Calculated properties

When Cu substituting for Cd in chalcopyrite CdSnAs2 [I-42d] (1 in 8) is calculated with DFT-PBEsol, the substitutional energy is 0.68 eV. When a neutral Ge vacancy (site 4 of 9) in Sn3Ge13 [Cm] (32-atom cell, Sn-rich) is calculated with DFT-HSE06 (remark: doubtful: it includes the strain energy of another functional's geometry), the energy of formation is 2.94 eV. When V2WFe4Ga [Pmmm] is calculated with PET-OMat-S (machine-learned potential), the bulk modulus B_0 is 195 GPa. We ran M08-HX on the point defect Te(Se) (3-fold site) in monoclinic As2SSe2 [C2/m] (1-in-12 replacement) and found that its theoretical largest gap near E_F is 2.897 eV and its theoretical energy gap between occupied and unoccupied states is 2.897 eV. As measured, undoped As2SSe2 (amorphous) has an optical gap of 1.62 eV (298 K, photon energy where absorption coefficient is about 8 cm-1, optical transmission). When triclinic Ga6PSb2As3 [P1] is calculated with DFT-HSE06, the alloy formation enthalpy from the C2 parent compounds Ga6PAs5 and Ga6PSb5 is 15.98 meV/atom. We ran DFT-r2SCAN on a neutral Cr interstitial in KFeCr2O8 [C2/m] (36-atom cell) (remark: not the ground state) and found that its M_tot per cell is 17 Bohr magnetons and its highest spin moment of any atom is 3.841 Bohr magnetons. We ran SOGGA11 on the point defect H(O) (site 1 of 2) in AlScO3 perovskite [Pnma] (1-in-24 replacement) and found that its M_tot per cell is 0.999 Bohr magnetons and its highest spin moment of any atom is 0.450 Bohr magnetons. We ran DFT-HSE06 on the (001) surface of Ge2Si5 [C2/m] (17.6 Å film, hydrogen-capped) and found that its conduction band minimum below the vacuum level is 3.50 eV. We ran r2SCAN+D3(BJ)-ATM on trigonal Nb2MoTa9C6 [P3m1] (pair in the far arrangement) and found that its average DOS within approximately ±0.4 eV of the Fermi level is 0.308 states/eV per atom. We ran SevenNet-0 (machine-learned potential) on the point defect Ti(Zr) (next to 8 In, 1 Mg and 3 Zr) in triclinic In6Zr5Mg [P-1] (1-in-10 replacement) and found that its substitutional energy is 0.44 eV. We ran DFT-r2SCAN on hexagonal Zn2Ag3La [P6/mmm] and found that its unit-cell parameter a is 5.676 angstrom and its length of lattice vector c is 4.292 angstrom. We ran DFT-r2SCAN on the (100) surface of CaMn4Ge6 [I-42m] (9.5 Å film) and found that its net spin moment is 0.95 μ_B/atom.